DFT results

- Cu (space group Fm-3m, #225), B step edge (close-packed, triangular microfacet) on the (111) face, no reconstruction, monolayer-high, from the (553) vicinal surface with 9.5 Å wide terraces: r²SCAN+rVV10 on rescaled PBEsol geometries (remark: such dipoles came out smaller than the few measured ones) step dipole moment per repeat unit (positive when it reduces the work function) 0.151 D
- NiSi2, open step along [11-2] on the (111) surface, fluorite structure, unreconstructed, terrace ending in a whole Si-Ni-Si layer, one layer high, from the vicinal (021) surface with terraces 3.8 Å wide, third lowest-energy edge termination in PBEsol at midway chemical potentials, whose least coordinated atom is Si with 4 neighbours, stoichiometric: r²SCAN+rVV10 on rescaled PBEsol geometries (remark: such dipoles came out smaller than the few measured ones) step dipole moment per repeat unit (positive when it reduces the work function) -0.285 D
- Al3Sc, open [11-2] step on the (111) surface, L12 structure, unreconstructed, one layer high, from the vicinal (243) surface with terraces 8.6 Å wide, second lowest-energy edge termination in PBEsol at midway chemical potentials, whose least coordinated atom is Al with 6 neighbours, with 0.33 fewer Sc atoms per period than the crystal and its terraces would have: PBEsol (remark: such dipoles came out smaller than the few measured ones) step dipole moment per repeat unit (positive when it reduces the work function) 0.017 D
- Mo (space group Im-3m, #229), step running along the [-111] direction on the (211) facet, no reconstruction, monolayer-high, from the (312) vicinal surface with 6.6 Å wide terraces: r²SCAN+rVV10 on rescaled PBEsol geometries (remark: such dipoles came out smaller than the few measured ones) step dipole moment per repeat unit (positive when it reduces the work function) -0.054 D